DFT results

transition-state theory on rev-vdW-DF2//r2SCAN+rVV10 (no better than guessing on published processes) gives the initial uptake of bis(cyclopentadienyl)ruthenium with no inhibitor on NiAl(110) (bare) versus OH-terminated a-SiO2 at 4.1 per nm² (partial pressure of the precursor: 10 Pa) (remark: this method missed its lab check on sticking probabilities; first steps on ideal surfaces, not a film's selectivity; one patch of a glass that a learned potential made; the slab has a lower form; this approach missed its lab check on selectivity; uptake on NiAl(110) may be too high) a decimal log of the ratio of uptake rates on NiAl(110) and on SiO2 at 150 °C of 11.7, a decimal log of the ratio of uptake rates on NiAl(110) and on SiO2 at 250 °C of 8.7 and a decimal log of the ratio of uptake rates on NiAl(110) and on SiO2 at 350 °C of 6.7.